Task: estimate the DFT-r2SCAN result for an O atom (bonded to 1 In, 1 Ga and 1 Zn; 3.60 Å from the defect) at an O vacancy (charge +2; the missing O was bonded to 1 In, 2 Ga and 1 Zn; nearest metals Ga at 2.3 Å, In at 2.4 Å, Ga at 2.5 Å, Ga at 2.8 Å and Zn at 2.9 Å) in a-InGaZnO4 (remark: such values missed their lab check; a learned potential made the glass).
Answer: nuclear quadrupole coupling constant C_Q of ¹⁷O 4.67 MHz and asymmetry η_Q of the quadrupole coupling tensor 0.70

Task: estimate the DFT-r2SCAN result for an O atom (bonded to 2 In, 1 Ga and 1 Zn; 3.09 Å from the defect) at interstitial H (charge -1; as H on metal; nearest metals In at 1.7 Å, Zn at 2.4 Å, Zn at 2.4 Å, Zn at 2.5 Å and In at 2.8 Å) in amorphous multicomponent oxide with In, Ga and Zn cations in a mole ratio of 3:1:2 (remark: such values missed their lab check; a learned potential made the glass; usually not the lowest form at this charge).
Answer: nuclear quadrupole coupling constant C_Q of ¹⁷O -2.40 MHz and asymmetry η_Q of the quadrupole coupling tensor 0.74

Task: estimate the r²SCAN with semicore states result for an O atom (bonded to 2 In and 2 Zn at 1.98 to 2.30 Å) in amorphous ternary oxide containing indium and zinc in a mole ratio of 5 to 1 (pristine, quenched model 2) (remark: such values missed their lab check; a learned potential made the glass).
Answer: nuclear quadrupole coupling constant C_Q of ¹⁷O -2.43 MHz

Task: estimate the LAK on r²SCAN geometries result for an O atom (bonded to 1 In and 2 Ga; 2.51 Å from the defect) (the higher in coupling of 2 such) at interstitial H (charge -1; as H on metal; nearest metals Ga at 1.6 Å, In at 1.9 Å, Ga at 2.7 Å, In at 2.9 Å and Ga at 3.0 Å) in amorphous ternary oxide containing indium and gallium in a mole ratio of 1 to 1 (remark: such values missed their lab check; a learned potential made the glass; usually not the lowest form at this charge).
Answer: nuclear quadrupole coupling constant C_Q of ¹⁷O 4.98 MHz

Q: What does HSE06 on r²SCAN geometries give for an O atom (bonded to 3 In and 1 Ga; 3.94 Å from the defect) at an O vacancy holding two H (charge 0; as two H on metals; the missing O was bonded to 4 In; nearest metals In at 2.1 Å, In at 2.2 Å, In at 2.6 Å, In at 2.6 Å and In at 3.3 Å) in amorphous multicomponent oxide with In, Ga and Zn cations in a mole ratio of 4:2:3 (remark: such values missed their lab check; a learned potential made the glass)?
A: The nuclear quadrupole coupling constant C_Q of ¹⁷O is 1.44 MHz.

Task: estimate the LAK on r²SCAN geometries result for an O atom (bonded to 2 In and 2 Zn; 2.60 Å from the defect) at interstitial H (charge +1; as a hydroxyl; nearest metals Zn at 2.5 Å, In at 2.6 Å, In at 2.7 Å, In at 3.1 Å and Ga at 3.2 Å) in amorphous multicomponent oxide with In, Ga and Zn cations in a mole ratio of 5:1:6 (remark: such values missed their lab check; a learned potential made the glass).
Answer: nuclear quadrupole coupling constant C_Q of ¹⁷O 3.90 MHz

Task: estimate the HSE06 on r²SCAN geometries result for an O atom (bonded to 3 Ga; 2.98 Å from the defect) at an O vacancy (charge 0; the missing O was bonded to 3 Ga; nearest metals Ga at 1.4 Å, Ga at 1.7 Å, Ga at 1.9 Å, Zn at 3.5 Å and Zn at 3.5 Å) in amorphous In-Ga-Zn oxide (In:Ga:Zn = 1:3:2) (remark: such values missed their lab check; a learned potential made the glass).
Answer: nuclear quadrupole coupling constant C_Q of ¹⁷O 5.99 MHz

Q: What does DFT-r2SCAN give for an O atom (bonded to 2 In, 1 Ga and 1 Zn at 1.88 to 2.32 Å) in amorphous multicomponent oxide with In, Ga and Zn cations in a mole ratio of 2:1:2 (pristine, quenched model 3) (remark: such values missed their lab check; a learned potential made the glass)?
A: The nuclear quadrupole coupling constant C_Q of ¹⁷O is 3.12 MHz and the asymmetry η_Q of the quadrupole coupling tensor is 0.89.

Q: What does LAK on r²SCAN geometries give for an O atom (bonded to 3 Ga; 3.65 Å from the defect) at an O vacancy (charge 0; the missing O was bonded to 3 Ga; nearest metals Ga at 1.4 Å, Ga at 1.5 Å, Ga at 2.3 Å, Ga at 3.2 Å and Ga at 3.6 Å) in a-Ga2O3 (remark: such values missed their lab check; a learned potential made the glass)?
A: The nuclear quadrupole coupling constant C_Q of ¹⁷O is 5.18 MHz.

Q: What does DFT-r2SCAN give for an O atom (bonded to 3 In and 1 Ga; 2.40 Å from the defect) at interstitial H (charge -1; as H on metal; nearest metals In at 1.9 Å, In at 2.0 Å, In at 2.4 Å, Ga at 2.7 Å and Ga at 3.2 Å) in amorphous ternary oxide containing indium and gallium in a mole ratio of 2 to 1 (remark: such values missed their lab check; a learned potential made the glass; usually not the lowest form at this charge)?
A: The nuclear quadrupole coupling constant C_Q of ¹⁷O is -2.04 MHz and the asymmetry η_Q of the quadrupole coupling tensor is 0.58.

Q: What does r²SCAN with semicore states give for an O atom (bonded to 3 In at 2.06 to 2.20 Å) in amorphous multicomponent oxide with In, Ga and Zn cations in a mole ratio of 2:1:1 (pristine, quenched model 5) (remark: such values missed their lab check; a learned potential made the glass)?
A: The nuclear quadrupole coupling constant C_Q of ¹⁷O is 3.66 MHz.

Task: estimate the LAK on r²SCAN geometries result for an O atom (bonded to 1 Ga and 3 Zn; 2.76 Å from the defect) at interstitial H (charge -1; as a hydroxyl; nearest metals Zn at 2.5 Å, Ga at 2.6 Å, Zn at 2.6 Å, Zn at 2.6 Å and Zn at 2.6 Å) in amorphous ternary oxide containing gallium and zinc in a mole ratio of 1 to 1 (remark: such values missed their lab check; a learned potential made the glass; it may ionize in a larger cell; metals trap two of the electrons, and in HSE06 such forms are almost never as stable as charge +1; includes a lasting rearrangement of the glass).
Answer: nuclear quadrupole coupling constant C_Q of ¹⁷O -2.24 MHz

Task: estimate the r²SCAN with semicore states result for an O atom (bonded to 3 In and 1 Zn at 1.86 to 2.36 Å) in amorphous multicomponent oxide with In, Ga and Zn cations in a mole ratio of 4:1:1 (pristine, quenched model 2) (remark: such values missed their lab check; a learned potential made the glass).
Answer: nuclear quadrupole coupling constant C_Q of ¹⁷O 1.40 MHz

Q: What does HSE06 on r²SCAN geometries give for an O atom (bonded to 2 In and 2 Zn; 3.80 Å from the defect) at interstitial H (charge -1; as H on metal; nearest metals In at 1.8 Å, In at 1.9 Å, Zn at 2.2 Å, Zn at 2.9 Å and Zn at 3.2 Å) in amorphous multicomponent oxide with In, Ga and Zn cations in a mole ratio of 1:1:2 (remark: such values missed their lab check; a learned potential made the glass; usually not the lowest form at this charge; includes a lasting rearrangement of the glass)?
A: The nuclear quadrupole coupling constant C_Q of ¹⁷O is 2.77 MHz.

Task: estimate the LAK on r²SCAN geometries result for an O atom (of a hydroxyl; neighbours Zn at 1.91 Å (which has 4 O), Zn at 1.97 Å (4 O), Zn at 2.12 Å (5 O); H at 1.007 Å; 1.01 Å from the defect) at interstitial H (charge -1; as a hydroxyl; nearest metals Zn at 2.5 Å, Zn at 2.6 Å, Zn at 2.6 Å, In at 2.9 Å and In at 2.9 Å) in amorphous multicomponent oxide with In, Ga and Zn cations in a mole ratio of 5:1:3 (remark: such values missed their lab check; a learned potential made the glass; metals trap two of the electrons, and in HSE06 such forms are almost never as stable as charge +1; includes a lasting rearrangement of the glass).
Answer: nuclear quadrupole coupling constant C_Q of ¹⁷O -4.39 MHz and asymmetry η_Q of the quadrupole coupling tensor 0.39

Task: estimate the LAK on r²SCAN geometries result for an O atom (bonded to 3 In and 1 Ga; 3.37 Å from the defect) at an O vacancy (charge +2; the missing O was bonded to 2 In and 2 Zn; nearest metals Zn at 2.2 Å, In at 2.4 Å, In at 2.5 Å, Zn at 2.7 Å and Ga at 3.4 Å) in amorphous multicomponent oxide with In, Ga and Zn cations in a mole ratio of 3:1:1 (remark: such values missed their lab check; a learned potential made the glass).
Answer: nuclear quadrupole coupling constant C_Q of ¹⁷O -2.97 MHz